First-principles data

amorphous InGaZnO4 (cooled at 270 K/ps), O atom (bonded to 3 Ga; 2.77 Å from the defect) at an O vacancy holding one H (charge +1; as H on metal; the missing O was bonded to 1 In, 1 Ga and 2 Zn; nearest metals Ga at 1.9 Å, Zn at 2.4 Å, Zn at 2.5 Å, In at 2.8 Å and Ga at 3.3 Å) by LAK on r2SCAN geometries (remark: such values missed their lab check; a learned potential made the glass) → ¹⁷O quadrupolar coupling constant C_Q 4.64 MHz